With PBEsol, we obtain for MgTi2B6 (P6/mmm, No. 191) a C33 of 417.8 GPa, a C44 of 198.1 GPa, a ν (Hill average) of 0.130, a polycrystalline longitudinal elastic wave velocity vl of 11.47 km s⁻¹, a S-wave velocity of the polycrystalline material of 7.477 km s⁻¹ and a θD from the mean sound velocity of 1189 K.
With r²SCAN, we obtain for IrNiCu3Al5 (P4mm, No. 99) a C33 of 177.4 GPa, a C44 of 118.8 GPa, a ν (Hill average) of 0.332, a polycrystalline longitudinal elastic wave velocity vl of 5.701 km s⁻¹, a S-wave velocity of the polycrystalline material of 2.856 km s⁻¹ and a θD from the mean sound velocity of 408.0 K.